Calculated properties

GGA-PBEsol predicts that Hf₃Rh₂Ti in #99 (biaxially strained by -2.25% in the (001) plane) (remark: without LO-TO splitting) has an ω_max(Γ) of 273 1/cm.
r²SCAN predicts that AuLiSi₂ in #187 (remark: without LO-TO splitting) has an ω_max(Γ) of 719 1/cm.